1. C at the Σ11 (332)[1-10] STGB in bcc Mo, Mo-site substitution, d = 0.7 Å from the GB plane, GB area per solute 0.93 nm²: r2SCAN (remark: this method missed its lab check; the solute relaxes over 1 Å off that site) ΔE_seg from a bulk Mo interstitial site (negative = attractive) -0.40 eV